trigonal TaNi₃CoGe (P3m1, No. 156) | MACE-MPA-0 (machine-learned potential) | elastic tensor component C44 43.24 GPa | Poisson's ratio (Voigt–Reuss–Hill average) 0.372 | polycrystalline longitudinal sound velocity 5.205 km/s | isotropic aggregate V_S 2.348 km/s | elastic Debye temperature θ_D 340.7 K
tetragonal Mo₄W₂Nb (I4mm, No. 107) | PET-OMat-S (machine-learned potential) | elastic tensor component C44 94.73 GPa | Poisson's ratio (Voigt–Reuss–Hill average) 0.308 | polycrystalline longitudinal sound velocity 5.672 km/s | isotropic aggregate V_S 2.990 km/s | elastic Debye temperature θ_D 393.1 K
tetragonal Ni₄CoRu₃ (P4/mmm, No. 123) | PET-OMat-S (machine-learned potential) | elastic tensor component C44 156.4 GPa | Poisson's ratio (Voigt–Reuss–Hill average) 0.299 | polycrystalline longitudinal sound velocity 5.926 km/s | isotropic aggregate V_S 3.175 km/s | elastic Debye temperature θ_D 461.1 K
tetragonal InPd₆Sb (P4/mmm, No. 123) | PET-OMAD-S (machine-learned potential) | elastic tensor component C44 71.91 GPa | Poisson's ratio (Voigt–Reuss–Hill average) 0.339 | polycrystalline longitudinal sound velocity 4.608 km/s | isotropic aggregate V_S 2.277 km/s | elastic Debye temperature θ_D 304.0 K